[HSE06] monoclinic HfO2 (P21/c), (110) surface, 3.6 Å film: mean distance to the nearest neighbour = 1.980 Å, distance between the film's outermost nuclei = 2.112 Å, shortest distance between two atoms = 1.903 Å
[r2SCAN] Cu3Au-type PtCu3, substitutional Zr on the Pt site, 1 in 8: substitution energy = 0.6 eV
[r²SCAN+rVV10] PtGeS2Se (C2/m), substitutional P on the S site (2-fold site), 8.33% P: lattice constant a = 14.39 Å, lattice constant b = 3.535 Å, lattice constant c = 9.411 Å, mean distance from the doped site to its 2 nearest neighbours = 2.318 Å, change in volume per atom = -0.160 %
[PBEsol] MgNiSi (P4/nmm): lowest optical phonon at the zone centre (negative if imaginary) = 165.7 cm⁻¹
[HSE06] Ti3FeRu5Si3 (Imm2): calculated band gap = 1.0 eV
[PBEsol] PtTe2 (P-3m1), Ge substituting for Te, 1 in 18: substitution energy = 0.2 eV
[SevenNet-0 (machine-learned potential)] YSc4InN6 (Pm), neutral Sc vacancy defect (site 4 of 4), 24-atom cell, from the pure elements: defect formation energy = 8.2 eV
[PBEsol] Li2UN2 (P-3m1), (11-20) slab, 8.6 Å film: surface energy = 1.4 J/m²
[PBEsol] Au4InSnSb2 (I4/mmm) (remark: doubtful): density of states within about 0.2 eV of the Fermi level = 0.504 states/eV per atom
[r2SCAN] V6Mo (P-1): lattice constant a = 4.229 Å, lattice constant b = 4.976 Å, lattice constant c = 5.034 Å, density = 6.998 g/cm³, mean distance to the nearest neighbour = 2.563 Å, mean distance from Mo to its 8 nearest neighbours = 2.592 Å
[LDA] HfTi2SiO8 (Cmm2): mean electron mass = 1.29 electron masses
[PBEsol] TiTaNb2Co8 (P3m1), substitutional Fe on the Co site (site 4 of 4), 1 in 24: substitution energy = 0.0 eV
[HSE06] Mg7ZnSeTe7 (Pmm2): shear modulus (Hill average) = 14.90 GPa, Young's modulus (Hill average) = 39.68 GPa, energy of mixing from Mg8SeTe7 and Zn8SeTe7 in the Pmm2 structure = 4.963 meV/atom, Poisson's ratio (Hill average) = 0.331, longitudinal speed of sound in a polycrystal = 3.894 km/s, transverse speed of sound in a polycrystal = 1.955 km/s
[rVV10] Na4MgSi2Se6 (C2), Sb substituting for Si, 1 in 4 (remark: doubtful: it includes the strain energy of another functional's geometry): substitution energy = 1.9 eV
[PBEsol] CaSi2 (I41/amd), Cd substituting for Ca, 1 in 18: density of states within about 0.4 eV of the Fermi level = 0.301 states/eV per atom
[HSE06] ε-FeSi, substitutional Ti on the Fe site, 25% Ti: calculated widest gap near the Fermi level = 0.279 eV, calculated gap between filled and empty levels = 0.279 eV [experiment: undoped FeSi (P213): band gap 0.04 eV (approximate, correlated semiconductor, low-temperature gap)]